Calculated properties

Q: What does r2SCAN ΔSCF give for an In atom (with a share of the trapped electrons; neighbours O at 2.21, 2.26, 2.39, 2.40 and 2.40 Å; nearest metal Ga at 3.07 Å; 1.78 Å from the defect) at an O vacancy (charge 0; the missing O was bonded to 3 In and 1 Zn; nearest metals Zn at 1.7 Å, In at 1.8 Å, In at 2.6 Å, In at 3.1 Å and In at 3.3 Å) in amorphous InGaZnO4 (cooled at 3 K/ps) (remark: not checked against measurements; a learned potential made the glass)?
A: The In 3d core-level shift (CLS) from the mean In binding energy in the pristine film is -0.65 eV.